DFT results

Compound  Space group  System  Functional  Remark  Formation energy [eV/atom]
ZrMoO<sub>5</sub>  C2/c, no. 15  -  DFT-LDA  doubtful: it includes the strain energy of another functional's geometry  -2.69
In<sub>10</sub>N<sub>2</sub>As<sub>5</sub>PSb<sub>2</sub>  Pm, no. 6  -  DFT (PBEsol)  -  0.03
ScIn2Te4  Imma  -  DFT (PBEsol)  -  -0.55
Cd<sub>2</sub>Ge<sub>2</sub>PSb<sub>3</sub>  C2, no. 5  -  PBEsol+D3(BJ)  doubtful: it includes the strain energy of another functional's geometry  0.11
NaOsOCl<sub>4</sub>  C2/m, no. 12  ultrathin sheet, layer number N = 1  optB88-vdW  doubtful: it includes the strain energy of another functional's geometry  -1.18
Sr2InReO6  P21/c  -  BLYP  doubtful: it includes the strain energy of another functional's geometry  -2.24
BiAl3O6  C2, monoclinic  -  SevenNet-0 (machine-learned potential)  -  -2.51
TiTaWAl  P4mm, no. 99  -  r2SCAN meta-GGA  -  -0.25
Pd<sub>2</sub>AgGa  P4/mmm, no. 123  -  PET-OMat-S (machine-learned potential)  -  -0.44
Ba4Co4Si3Ge  I4mm  -  DFT (PBEsol)  -  -0.47
orthorhombic SrCuO<sub>2</sub>  -  -  r2SCAN+D3(BJ)-ATM  -  -1.95
Ir<sub>5</sub>Pt  Cmmm, no. 65  -  SevenNet-0 (machine-learned potential)  -  0.03
BaS<sub>2</sub>O  Aea2, no. 41  -  DFT (PBEsol)  -  -1.12
NaLiZnSe2  C2/m, monoclinic  -  AM05  doubtful: it includes the strain energy of another functional's geometry  -0.95
ScBiSb<sub>2</sub>S<sub>3</sub>Te<sub>3</sub>  Pm, no. 6  -  PET-OMAD-S+D3(BJ) (machine-learned potential)  -  -0.59
GeSb<sub>2</sub>SeTe<sub>3</sub>  Pm, no. 6  -  rev-vdW-DF2  -  -0.14